First-principles data

[GGA-PBEsol] MnNi6Ga (space group #123), ε = -2.4% along [001], all other strain components zero: mean distance to the nearest neighbour = 2.448 Å, shortest distance from Ni to its first shell of neighbours = 2.444 Å, longest distance from Ni to its first shell of neighbours = 2.493 Å
[B3PW91] Kr (space group Im-3m): calculated band gap = 9.22 eV [experiment: Kr (solid, Fm-3m): band gap 11.7 eV (from Wannier series limit, n=2 and 3 lines, optical exciton series)]
[optB88-vdW] TiW3S4Se4 (space group #156): density of states within about 0.4 eV of the Fermi level = 0.150 states/eV per atom
[GW (G₀W₀@r2SCAN)] LaSc3As4Se4 (space group Pm), +2.25% biaxial strain in the (010) plane: calculated band gap = 0.42 eV
[M06] ε-molybdenum trioxide, ε_biax = -1.5% in the (001) plane: calculated band gap = 3.86 eV [experiment: unstrained MoO3 (Pnma): band gap 2.9 eV]
[GGA-PBEsol] CeTeF (space group #194): spin polarisation near the Fermi level = 97.44 %, largest spin moment on one atom = 0.884 μB
[mBJ] MnCd7SeTe7 (space group Pmm2): magnetic moment = 0.31 μB/atom
[r2SCAN+D3(BJ)-ATM] C17H15AsO4 (space group P1): volume = 9.6 Å³/atom
[GGA-PBEsol] MnNiS2 (space group #166): volume = 14.4 Å³/atom
[TASK] Cs2PbHgCl6 (space group Fm-3m), -3.6% uniaxial strain along [111] (remark: doubtful): electron effective mass = 0.30 m_e
[HISS] Ca2Sc3S6 (space group #12): calculated band gap = 0.00 eV
[GLLB-SC] RbPbBi (space group P63mc), +3% biaxial strain in the (11-20) plane, other dimensions held: calculated smallest direct gap = 0.586 eV
[SevenNet-l3i5 (machine-learned potential)] TaCo2Ni (space group #119): volume = 12.3 Å³/atom
[HSE06+D3] ZrSn2PtSe8 (space group #10), at a pressure of 1 GPa: calculated smallest direct gap = 0.942 eV
[MACE-MPA-0 (machine-learned potential)] ZrAlNi6 (space group P4/mmm), on the lattice of ZrCoNi6: shear modulus (Hill average) = 79.64 GPa, Young's modulus (Hill average) = 209.1 GPa, elastic constant C11 = 300.6 GPa, elastic constant C12 = 103.5 GPa, elastic constant C13 = 154.1 GPa, elastic constant C33 = 247.8 GPa
[GGA-PBEsol] Ga3PAs2 (space group #15): density = 6.028 g/cm³, mean distance to the nearest neighbour = 2.572 Å, lattice constant a = 6.473 Å, lattice constant b = 11.07 Å, lattice constant c = 6.356 Å, β of the conventional cell = 109.4 °
[r²SCAN] Ir3CuZn4 (space group #63): density of states within about 0.4 eV of the Fermi level = 0.400 states/eV per atom
[GGA-PBEsol] PtHgF6 (space group #148), using the NiHgF6 cell parameters: elastic constant C33 = 77.45 GPa, elastic constant C44 = 25.12 GPa, Poisson's ratio (Hill average) = 0.406, longitudinal speed of sound in a polycrystal = 3.306 km/s, transverse speed of sound in a polycrystal = 1.315 km/s, elastic Debye temperature = 190.3 K
[rev-vdW-DF2] sulfur (S) (space group #154), ε_biax = +1.5% in the (11-20) plane (remark: doubtful: it relaxed to a cell whose proportions differ from the given one's by over 8%): hole mass (harmonic mean over directions) = 1.457 m_e, energy relative to the unstrained cell = 2.376 meV/atom, mean in-plane stress, positive in tension = 1.060 GPa
[HSE06+D3(BJ)] C10H6Tl2F4N4 (space group C2/m), at 1 GPa: calculated band gap = 2.96 eV
[r²SCAN] CaAuBi (space group P63/mmc): formation energy = -0.72 eV/atom
[GGA-PBEsol] Pt5NiGeSi2 (space group #119): formation energy = -0.58 eV/atom
[r²SCAN] Cd5S4Te (space group #82): volume = 27.2 Å³/atom
[r²SCAN] YAgSSe (space group #4): electron effective mass = 0.43 m_e
[r2SCAN+rVV10] C4H16B5NO11 (space group P1), -0.75% biaxial strain in the (001) plane (remark: doubtful: the cell isn't fully relaxed): hole mass (harmonic mean over directions) = 7.476 m_e, mean in-plane stress, positive in tension = -0.216 GPa
[HSE] Mg2ZnAs2 (space group #72), using the Mg2ZnSb2 cell parameters (remark: doubtful): calculated smallest direct gap = 0.274 eV
[rev-vdW-DF2] Co2RhAl (space group #123) (remark: doubtful: it includes the strain energy of another functional's geometry): formation energy = -0.27 eV/atom
[GGA-PBEsol] CsRbAgBi (space group #40): bulk modulus = 14 GPa
[HSE] SrHOBr (space group #186), using the SrHOCl cell parameters: calculated band gap = 6.16 eV
[GFN1-xTB (tight binding)] RuCo2Si4 (space group #166): lowest optical phonon at the zone centre (negative if imaginary) = 131.3 cm⁻¹
[HSE] Y2CoIr2Ni (space group #12): density of states within about 0.2 eV of the Fermi level = 0.633 states/eV per atom
[PET-OMat-S (machine-learned potential)] Mn2Cd5Ga (space group Pbam): formation energy = 0.13 eV/atom